With PBE, we obtain for Al$_{4}$AgNi$_{2}$Co (space group Pmmm, no. 47) an atomic volume of 13 Å^3/atom.